First-principles data

Compound	Space group	System	Theory	Remark	Result
monoclinic HfO2	P21/c	Lu on Hf's site next to a vacancy of O, on the O site with 3 Hf neighbours at a mean 2.08 Å, net spin 0 μB at charge +1 and 1 μB at charge 0, in a metastable form at charge 0	HISS	this method missed its lab check	charge-state transition level (+1/0) referenced to the VBM 4.58 eV; charge-state transition level (+1/0) under the CBM 1.99 eV
In-Ga-O in the amorphous phase (In:Ga at. ratio 1:1)	-	Ga atom (bonded to 5 O; 3.78 Å from the defect) at an O vacancy holding one H (charge +1; as H on metal; the missing O was bonded to 2 In and 2 Ga; nearest metals Ga at 1.6 Å, In at 2.2 Å, In at 2.3 Å, Ga at 2.6 Å and Ga at 3.6 Å)	r²SCAN	such values missed their lab check; a learned potential made the glass	NQCC C_Q for Ga-71 -15.8 MHz; EFG asymmetry parameter η 0.54
alpha-aluminium oxide	-	(Ca_Al + Ca_Al) complex, charge -1, spin 1/2, about C1 symmetry, nucleus: Ca with 6 O at 2.05 to 2.40 Å, part of the defect, 2.22 Å from the atom with the most spin	PBEsol on HSE06 geometries	the isotropic part lacks core polarization	a_iso for calcium-43 3.05 MHz; anisotropic ⁴³Ca hyperfine constant b (A∥ = a + 2b) -0.76 MHz
reactant complex of the gas-phase oxygen transfer Rh(hfac)(CO) + N2O → RhO(hfac)(CO) + N2	-	singlet; hfac: hexafluoroacetylacetonate	PBE0-D3(BJ)//ωB97X-D3(BJ)	not checked against measurements	ΔH_298 with respect to the isolated reactants -106.7 kJ mol⁻¹
InP (indium(III) phosphide)	-	In_P center, net magnetization 1 μB (q = -1), 0 μB (q = -2)	DD-r²SCAN	such values missed their lab check	full width at half maximum of the emission band at 0 K for hole capture at charge -2 0.13 eV
reaction Si3H8* → SiH3SiHSiH3* + H* on Si-terminated MnP-type RhSi(011) (axes b < a < c) precovered with 4.4 CH2CHCH2 per nm²	-	A = 1.58 nm²	RPBE//rev-vdW-DF2	the saddle has no imaginary mode on a rigid slab; the barrier may be too low, as DFT didn't follow the whole path	ETS relative to the gas-phase reactant 2.71 eV
layered hexagonal phase of AlN containing boron at 4.17% and yttrium at 4.17% of the cation sites, constrained to stay flat	-	fully relaxed Al44B2Y2N48 supercell, one special quasi-random structure	LDA	the same calculation in HSE06 missed its lab check	calculated band-gap energy (counting any defect levels) 2.9 eV
2H-MoS2	P63/mmc	Gd on Mo's site	DD-RSH-CAM	this method missed its lab check	minimum stable charge q_min -2 e